Simulation summary

compound & space group & case & method & valence band maximum below the vacuum level [eV] \\
\hline
La2NiO3F2 & Cccm & (110) surface, ending in La over F, from the bulk band edges & r2SCAN+U & 3.37 \\
ZnRhF$_{6}$ & R$\bar{3}$, #148 & (0001) facet, top layer Zn, then 3 F, from the bulk band edges & r²SCAN & 8.53 \\